With r2SCAN+rVV10, we obtain for bilayer LiC5N2H3O4(H2O) (remark: this method failed a lab check: normal stiffness) an out-of-plane interlayer force constant per unit area of 81.4 GPa/nm.